DFT results

- diamond-cubic Ge (Fd-3m), Ag on Ge's site: DD-RSH-CAM distance from the Ag atom to its nearest neighbour, Ge (charge -2) 2.41 Å, displacement of the Ag atom from the lattice site (charge -2) 0.05 Å